Computed values

Calculations on ScAlN2(010) (Pmc2_1) [wurtzite (10-10)] on a MgSiN2(100) (Pna2_1) substrate with r2SCAN+rVV10 yield an ideal work of separation of 3.99 J/m², a minimum atom–atom distance between film and substrate of 1.82 Å and an interfacial dipole shift of -1.98 eV. With a dielectric-dependent hybrid with spin–orbit coupling, we obtain for KTaO3/SrSnO3 on SrSnO3(001) (remark: this method failed a lab check: barrier for electrons) a barrier height for electrons going from KTaO3 to SrSnO3 of 0.124 eV.